Computed values

Task: estimate the DFT-r2SCAN result for LiBaBO3 in P21/c.
Answer: rms displacement along one axis at 0 K (Li) 0.082 Å, rms displacement along one axis at 0 K (Ba) 0.037 Å, rms displacement along one axis at 0 K (B) 0.054 Å and rms displacement along one axis at 0 K (O) 0.063 Å